Compound & Space group & System & Method & Remark & Site energy of the solute embedded in the step edge in place of one copper atom [eV] & Substitutional site energy at a surface-layer Cu position at the step bottom [eV] & Site energy of the solute adsorbed at the step, with a bulk reservoir for the extra copper atom [eV] & Energy of the terrace adatom site, with the extra Cu atom at its bulk chemical potential [eV] \\
\hline
Cu & Fm-3m & solute Au on the (111) surface, unreconstructed, with the A step (close-packed, with a square microfacet), on the vicinal (557) surface with terraces 12.4 Å wide, one Au per 7.6 Å of step, relative to Au in place of a top-layer Cu atom in the terrace's middle & r2SCAN+rVV10 on rescaled PBEsol geometries & not checked against measurements & -0.04 & 0.08 & 0.18 & 0.86 \\